Simulation summary

1. TaV2Ru [F-43m], (110) surface, 4.3 Å film: r2SCAN+SOC (remark: doubtful) density of states within about 0.2 eV of the Fermi level 0.976 states/eV per atom